Simulation summary

CaY2Ni4Al2 in #12 by DFT-r2SCAN → second-order elastic constant C46 11.7 GPa